Simulation summary

Within HSE06-D3(BJ)//r²SCAN+rVV10, the reaction GaCH3(g) → GaCH3* (adsorption of a growth species) on clean (110) face of InAs (slab model with a 1.57 nm² lateral cell) (remark: not checked against measurements) is found to have an adsorption energy (negative if bound) of -1.73 eV. The reaction As4(g) → As4* (adsorption of a growth species) on AlAs(110) (clean surface) (simulation box cross-sectional area: 1.36 nm2) was studied in RPBE//r²SCAN+rVV10 (remark: not checked against measurements), where its adsorption energy (negative if bound) equals 0.07 eV. Within r²SCAN+rVV10 on rescaled rev-vdW-DF2 geometries, surface-bound atomic boron on rhodium (110) (1.6 boron atoms per square nanometre, energetically most favourable site) (remark: the same calculation in rev-vdW-DF2 missed its lab check on pure metals) is found to have an adsorption energy (B taken from gaseous BH3 minus 3/2 H2, negative if exothermic) of -1.91 eV.